{"compound": "Gd2BrCl3", "space_group": "P3m1", "method": "r²SCAN+rVV10", "mean atomic volume [Å3/atom]": 27}